Crystal; Space group; System; Theory; Remark; Result
[TiO(OH)₄]²⁻(aq) + C₄H₆O₆(aq) ⇌ [Ti(C₄H₃O₆)(OH)₃(H₂O)]²⁻(aq) + H₂O; -; ligand, in any protonation state: L-tartrate; LC-ωPBE-D3(BJ)/SMD//B3LYP-D4 with no outer waters; not checked against measurements, and ωB97M-V/SMD's mean absolute error on binding constants is 8.1 log units; log_10 K (25 °C) 24.0
pre-reactive complex of the abstraction GeCl₂ + H → GeCl + HCl in the gas phase; -; doublet; r²SCAN-D4//ωB97X-D3(BJ); not checked against measurements; ΔH_298 with respect to the isolated reactants -154.6 kJ mol⁻¹
MeSO3H adsorbed on Ru(0001), with a quarter layer of O in hcp hollows (2×2); -; coverage 0.99 per nm², intact; vdW-DF2; "not checked against measurements; at best metastable, as a reacted form is lower in r2SCAN+rVV10"; electronic adsorption energy ΔE_ads, exothermic negative -0.99 eV
the Σ85 (13 1 0)[001] symmetric tilt grain boundary in bcc W; -; -; r²SCAN; -; largest interstitial void radius, measured to the nearest nucleus 2.37 Å
diamond cubic silicon; Fd3̄m; Si vacancy, net spin 1 μB at charge +1 and 0 μB at charge 0; DD-r²SCAN; "the spin is unsure; a lower electronic state was found; may be wrong, to judge by measurements; such values missed their lab check"; "vertical transition energy for radiative electron capture, initial charge state +1 0.41 eV; vertical photoionisation energy for hole release from charge state +1 0.74 eV"
dried amorphous SiO2, with strained, exposed Si and 1.4 free OH per nm²; -; gain peak (mostly the umbrella of CH3 bonded to Si) in the infrared difference spectrum (after less before, reacting groups only, field normal to the surface, 20 cm-1 line width) of the step O-H* + SiMe3(NMe2) → O-SiMe3* + HNMe2, 1.5 nm² cell; r²SCAN+rVV10; "such values missed their lab check in r2SCAN+rVV10; one small patch, and a learned potential made the glass; the product may have lower forms"; harmonic frequency ω 1267 cm-1
the aqueous cleavage of the Ga-P bond of Ga(OH)2(H2O)-PH2 (a cluster model of GaP) by HCl; -; 3 further explicit waters, etchant at 1 mol/L, its parts already together, a path on which the metal first binds the new group; r²SCAN-D4/SMD//B3LYP-D4; "this method missed its lab check; the vibrations don't confirm a saddle; includes the metal's uptake of water; the metal may hold too few waters"; ΔG‡(TS1) vs. separated reactants (Ga–Cl formation, 25 °C) -11.9 kJ mol⁻¹
aqueous-phase scission of the silicon–oxygen bond in Si(OSiH₃)₃-OH (a molecular model for SiO₂) by HF; -; 3 further explicit waters, etchant at 1 mol/L, associative path; ωB97M-V/C-PCM//B3LYP-D4; this method missed its lab check; "largest free energy barrier at 25 °C measured from the reactants or any preceding minimum 67.4 kJ mol⁻¹; common logarithm of the transition-state theory (TST) rate per bond per second in 1 molar etchant at 25 °C 1.0"
TiN (100), bare; -; "reaction MoCl5 → MoCl5* (between the inhibitors) at a full inhibitor layer of benzotriazole (bound by benzotriazole → C6H4N3* + ½ H2; 5.0 per nm²), less one molecule per cell,, 1.78 nm² cell"; r²SCAN+rVV10; not checked against measurements; ΔE_rxn (separated reactants → adsorbed products) -1.95 eV
molecule of O₂ occupying an interstice of a low-density amorphous InGaZnO₄ network (mass density 5.24 g/cm³); -; at a site beside a void where it rests at charge 0 as a triplet O2 molecule, with O bonded to no metal, and O bonded to no metal, Fermi level at the conduction band minimum, against O2 gas; HSE06; "a learned potential made the glass; not checked against measurements, and a related check on crystals missed; without dispersion; one site in one model"; "E_f (q = 0) 0.18 eV; E_f (q = -1) -0.23 eV; E_f (q = -2) -0.49 eV"
beta-silicon nitride; P6₃/m; complex formed by B at the Si position and O at the N position, charge 0, Cs symmetry, atom: the defect's O, with 2 Si as neighbours; r²SCAN; -; "ωE (stiffest axis, all other atoms clamped) 867 cm-1; Einstein wavenumber along the intermediate principal axis (all other atoms fixed) 521 cm-1; Einstein wavenumber along the softest principal axis (all other atoms fixed) 365 cm-1"
InH₂(NH₃) + H⁺ + 2e⁻ channel in the electron ionization of gas-phase InH₃(NH₃); -; -; ωB97M-V//ωB97X-D3(BJ); not checked against measurements; 0 K thermochemical threshold energy 16.65 eV
amorphous In-Ga-Zn-O (In:Ga:Zn = 1:3:6); -; O atom (bonded to 2 Ga and 1 Zn at 1.85 to 1.96 Å), defect-free, quenched sample 3; HSE06 on r²SCAN geometries; "such values missed their lab check; a learned potential made the glass"; C_Q(¹⁷O) 5.43 MHz
CH₃NH₂ on Rh(111); -; -; rev-vdW-DF2; this method missed its lab check on binding energies; "Gibbs free energy change on adsorption (harmonic) at 200 °C and 10 Pa -0.09 eV; Gibbs free energy change on adsorption (harmonic) at 300 °C and 10 Pa 0.15 eV; Gibbs free energy change on adsorption (harmonic) at 400 °C and 10 Pa 0.40 eV"
hydroxylated α-Al₂O₃(0001) surface with 15.3 bridging OH groups per nm²; -; "C atom (in C5HF6O2, which has no bond to the surface; bonded to O and 2 C; one of 2 alike) of reacted hexafluoroacetylacetone (enol) (split into C5HF6O2 (with no bond to the surface) and H (on O)), coverage 0.73 per nm²"; r²SCAN+rVV10; other products may be lower; "d_C-O 1.24 Å; length of the shortest carbon–carbon bond 1.41 Å; largest bond length d(C–C) 1.55 Å; z coordinate relative to the highest non-hydrogen atom of the slab without adsorbate 3.2 Å"
w-GaN:In with In at 8.33% of cation sites; -; (0001) film at 0% biaxial strain, one quasi-random Ga44In4N48 cell; r²SCAN+rVV10; this method missed its lab check; "ε∞ perpendicular to c 5.55; ε∞ parallel to c 5.72"
Al-doped polar orthorhombic (Pca2_1) HfO₂ with Al on 6.25% of cation sites, compensating vacancies on 1.56% and uncompensated vacancies on 1.56% of the O sites; -; stress-free, one quasi-random Hf30Al2O62 cell, single domain, axis 1 the long one and 3 along the polarization as counted from fluorite; r²SCAN; not checked against measurements; "piezoelectric stress coefficient e33 -1.41 C/m²; piezoelectric stress coefficient e31 -2.14 C/m²; piezoelectric stress coefficient e32 -1.42 C/m²; piezoelectric stress coefficient e15 -0.51 C/m²; piezoelectric stress coefficient e24 0.77 C/m²"
CoH(PF₃)(a) → CoH(a) + PF₃(a) on the cobalt (0001) surface; -; -; RPBE//rev-vdW-DF2; a ligand is bound by another atom than usual; ETS − EIS, with the adsorbed reactant as initial state 0.47 eV
HfO₂(1̄11) (monoclinic, hydroxylated, 2.3 terminal OH + 2.3 bridging OH + 2.3 H₂O per nm²); -; "surface Hf atom (bonded to 6 O, and to O of the adsorbate; 1.9 Å below the adsorbate-free surface's top heavy atom) beside reacted acetic acid (split into C2H3O2 (on Hf) and H (on O)), coverage 0.76 per nm²"; r²SCAN ΔSCF on r²SCAN+rVV10 geometries; "its lab check passed, but had no case like this; its calibration, in a metal, may not carry over; other products may be lower; less sure for a transition metal in a compound"; Hf 4f7/2 core-electron binding energy (CEBE) from the adsorbate-free substrate's vacuum level on a scale anchored to one measured line 21.03 eV
K atom dissolved interstitially in amorphous SiBCN with 8% H content; -; charge +1, mean over cells; PBEsol on r²SCAN geometries; "not checked against measurements; the glass is a bond-switching model; the guest binds to a flaw of the glass in some cells"; ΔE‡ for 10 Å migration from the lowest-energy site 1.39 eV
a free-standing (100) film of 6 cation layers cut from antipolar orthorhombic (Pbca) ZrO2; -; indexed on a 10.1 × 5.3 × 5.1 Å cell, with 3 H2O taken up on each face per 27 Å² cell; r²SCAN+rVV10; not checked against measurements; "ECN of cation layer 1 from each surface, averaged over the two sides 6.8; ECN of cation layer 2 from each surface, averaged over the two sides 6.8; ECN of cation layer 3 from each surface, averaged over the two sides 6.8"
oxygen-deficient brookite TiO₂ with 1 O vacancy and 2 Ti-site Lu per 16 f.u.; -; lowest arrangement found, stress-free; r²SCAN+rVV10; "this method missed its lab check; the rutile cell can't hold a distortion that may lower it; these methods wrongly put other TiO2 phases below rutile; the brookite cell's phonons weren't tested"; energy difference ΔE relative to the rutile structure -16.0 meV per formula unit
reaction C2* → 2 C* on Mo(110) precovered with 10.7 O per nm²; -; 1.12 nm² cell; optB88-vdW//rev-vdW-DF2; "not checked against measurements; the layer rearranges into a higher form than its reference, and a lower one may exist; the layer has a lower arrangement that the search missed"; ΔE of reaction with adsorbates at infinite separation -1.38 eV
amorphous In-Ga-Zn-O (In:Ga:Zn = 2:3:1); -; "Ga atom (bonded to 4 O; 3.52 Å from the defect) at an O vacancy (charge +2; the missing O was bonded to 1 In and 2 Ga; nearest metals Ga at 2.2 Å, In at 2.3 Å, Ga at 2.4 Å, Ga at 3.4 Å and Zn at 3.5 Å)"; r²SCAN; "such values missed their lab check; a learned potential made the glass"; "nuclear quadrupole coupling constant C_Q of ⁷¹Ga 9.2 MHz; quadrupolar asymmetry parameter ηQ 0.25"